DFT results

InTaS4 (P21/c) by r2SCAN+rVV10 → formation energy -0.91 eV/atom
CuZr2O5 (Cmmm) by DFT-r2SCAN → formation energy -2.90 eV/atom
Fe8Sn (R-3) by DFT-r2SCAN → formation energy 0.02 eV/atom
Ba4CuN3 (P2/m) by DFT-r2SCAN → formation energy -0.53 eV/atom
Cu2Mg2O3 (P4/mmm) by DFT-r2SCAN → formation energy -1.66 eV/atom
CaZn2O3 (R3m) by DFT-r2SCAN → formation energy -2.08 eV/atom
Ti2GeO2 (Pnma) by DFT-r2SCAN → formation energy -2.00 eV/atom
BiAlSe2F4 (P21/c) by r2SCAN+rVV10 → formation energy -2.43 eV/atom
Co3Ge (Fm-3m) by DFT-r2SCAN → formation energy -0.02 eV/atom
HfZr2C (P-31m) by DFT-r2SCAN → formation energy -0.54 eV/atom
Zn5Fe5GaGeS16 (P1) by DFT-r2SCAN → formation energy -0.65 eV/atom
Ru2VO4F2 (Pmn21) by r2SCAN+U → formation energy -1.87 eV/atom
Pd6S (P-31c) by DFT-r2SCAN → formation energy -0.15 eV/atom
Co4Pd6Pt4Be (I4/mmm) by DFT-PBEsol → formation energy -0.14 eV/atom
Li4NbO5 (P1) by DFT-r2SCAN → formation energy -2.37 eV/atom
AgRuS3 (Pca21) by r2SCAN+rVV10 → formation energy -0.32 eV/atom